DFT results

formula	space group	system	theory	remark	surface energy [J/m2]
Co2Ni3Cu2 (11-20)	R3m	film thickness 6.2 Å	PET-OMat-S (machine-learned potential)	-	2.23
ScInN2 (10-10)	R-3m	film thickness 5.6 Å	LDA	doubtful: it includes the strain energy of another functional's geometry	2.83
LiRh2As (110)	Fm-3m	film thickness 4.1 Å	PBEsol	-	1.29
HfZrCN (110)	P4/mmm	film thickness 4.6 Å	PBE	doubtful: it includes the strain energy of another functional's geometry	1.69